Q: What does BEEF-vdW, on RPBE's structures give for a (100) slab of TbNi4In (No. 216)?
A: The ΔE_ads of O* (DFT, BEEF-vdW) is -0.74 eV.